Task: estimate the r²SCAN result for a (211)-oriented surface of Mo3V (Fm-3m, cubic).
Answer: surface energy 3.25 J/m2